At the r²SCAN+rVV10 level, Mg and Zr co-doped wurtzite AlN (16.7% and 16.7% of cation sites, respectively) ((0001) film at +2% biaxial strain, one quasi-random Al32Mg8Zr8N48 cell) shows a volume per cation site of 23.33 Å³, a c/a ratio of 1.489, a mean internal parameter u of 0.4012 and a mean in-plane stress (positive if tensile) of 5.8 GPa.

According to r²SCAN+rVV10, Zr:HfO$_2$ in the non-polar Pbcn phase, 25% Zr on cation sites (stress-free, one quasi-random Hf24Zr8O64 cell) has a volume per cation site of 36.58 Å³.

At the r²SCAN+rVV10 level, tetragonal (P42/nmc) HfO2 with N on 3.12% of the anion sites and F on 3.12% of the anion sites (stress-free, Hf32O60N2F2 cell) (remark: the tetragonal cell is distorted, and is tetragonal only on average) shows a volume per cation site of 33.33 Å³.

At the r²SCAN+rVV10 level, layered hexagonal AlN co-doped with 25 cat% Mg and 25 cat% Si, held flat (stress-free, one quasi-random Al24Mg12Si12N48 cell) shows a volume per cation site of 19.67 Å³ and a c/a ratio of 1.259.

At the r²SCAN+rVV10 level, Hf$_{0.5}$Zr$_{0.5}$O$_2$:Ca (6.25 cat%) in the monoclinic P21/c phase with compensating V_O on 3.12% of sites (clamped to the polar phase's (111) plane at 0% biaxial strain, in its own lowest orientation, one quasi-random Hf15Zr15Ca2O62 cell) (remark: the monoclinic phase is strongly distorted) shows a volume per cation site of 35.42 Å³ and a mean in-plane stress (positive if tensile) of 2.9 GPa.

According to r²SCAN+rVV10, ZrO$_2$ (tetragonal, P42/nmc) with [Ce] = 12.5% of cation sites and the dopants filling consecutive cation planes normal to the FE-phase a axis one by one (stress-free, Zr28Ce4O64 cell) has a volume per cation site of 34.36 Å³.

At the r²SCAN+rVV10 level, o-HfO$_2$ (Pca2₁, polar) with 1.56% of O sites vacant and uncompensated ((111) film at +2% biaxial strain, Hf32O63 cell, uniform polarization reversal through the tetragonal structure) shows a volume per cation site (at the transition state) of 33.59 Å³ and a calculated band gap (at the transition state) of 2.0 eV.

According to r²SCAN+rVV10, Hf$_{0.5}$Zr$_{0.5}$O$_2$:Mg (Pca2₁, 3.12% cation-site substitution, 1.56% of O sites vacant for charge balance) ((001) film at -2% biaxial strain, one quasi-random Zr16Hf15MgO63 cell, lowest unconstrained path found for polarization reversal in 32 formula units) has a volume per cation site (at the transition state) of 32.64 Å³ and a calculated band gap (at the transition state) of 4.2 eV.

According to r²SCAN+rVV10, (In, Nb):HfO$_2$, antipolar orthorhombic Pbca, In/(all cations) = 3.12%, Nb/(all cations) = 3.12% (stress-free, one quasi-random Hf30InNbO64 cell) has a volume per cation site of 32.86 Å³.

According to r²SCAN+rVV10, Be and Hf co-doped wurtzite AlN (4.17% and 4.17% of cation sites, respectively) (stress-free, one quasi-random Al44Be2Hf2N48 cell) has a volume per cation site of 20.88 Å³, a c/a ratio of 1.594 and a mean internal parameter u of 0.3826.

According to r²SCAN+rVV10, Hf$_{0.5}$Zr$_{0.5}$O$_2$:Sb (Pca2₁, 12.5% cation-site substitution, 3.12% of O sites vacant for charge balance) (stress-free, one quasi-random Hf14Zr14Sb4O62 cell, uniform polarization reversal with oxygen crossing the cation planes, through Pbcm) has a volume per cation site (at the transition state) of 33.52 Å³ and a calculated band gap (at the transition state) of 2.6 eV.

At the r²SCAN+rVV10 level, Hf$_{0.5}$Zr$_{0.5}$O$_2$:Pb (Pca2₁, 9.38% cation-site substitution, 4.69% of O sites vacant for charge balance) (stress-free, one quasi-random Zr15Hf14Pb3O61 cell, uniform polarization reversal with the polar and spacer layers swapping roles) shows a volume per cation site (at the transition state) of 34.39 Å³ and a calculated band gap (at the transition state) of 3.4 eV.

At the r²SCAN+rVV10 level, wurtzite AlN with Zn on 25% of the cation sites and Ti on 25% of the cation sites (stress-free, one quasi-random Al24Zn12Ti12N48 cell, uniform polarization reversal through the layered hexagonal structure) shows a volume per cation site (at the transition state) of 21.14 Å³, a c/a ratio (at the transition state) of 1.292 and a calculated band gap (at the transition state) of 0.7 eV.

At the r²SCAN+rVV10 level, polar orthorhombic (Pca21) Hf0.5Zr0.5O2 with Ti on 6.25% of the cation sites ((001) film at +2% biaxial strain, one quasi-random Hf15Zr15Ti2O64 cell, uniform polarization reversal with oxygen crossing the cation planes, through Pbcm) shows a volume per cation site (at the transition state) of 33.06 Å³ and a calculated band gap (at the transition state) of 3.2 eV.

At the r²SCAN+rVV10 level, rock salt Zn0.67Mg0.33O with uncompensated vacancies on 6.25% of the O sites (stress-free, one quasi-random Zn32Mg16O45 cell) shows a volume per cation site of 18.84 Å³.

At the r²SCAN+rVV10 level, non-polar orthorhombic (Pbcn) Hf$_{0.5}$Zr$_{0.5}$O$_2$ with Ge on 3.12% of the cation sites and uncompensated vacancies on 1.56% of the O sites (stress-free, one quasi-random Zr16Hf15GeO63 cell) shows a volume per cation site of 36.55 Å³.